Simulation summary

## bare, unpassivated (001) surface of the monoclinic polymorph of HfO2, Cl atom (bonded to O of the surface) of reacted Cl2 (split into Cl (on Hf) and Cl (on O)), adsorption density 0.95 nm⁻²
r2SCAN on r2SCAN+rVV10 geometries results
remark: the surface is metastable, as it has a lower form; other products may be lower
initial-state Bader charge of Cl (no core hole): 0.17 e

## clean (100)-oriented TiN surface, Cl atom (bonded to Ti of the surface) of reacted SiMeCl3 (split into CH3Cl2Si (on Ti) and Cl (on Ti)), adsorption density 0.86 nm⁻²
r2SCAN on r2SCAN+rVV10 geometries results
remark: other products may be lower
initial-state Bader charge of Cl (no core hole): -0.70 e
Bader charge on core-ionised Cl, counting the hole's positive charge: -0.02 e
Bader electrons gained by the adsorbate upon core-hole creation (overestimates the charge transfer): 0.41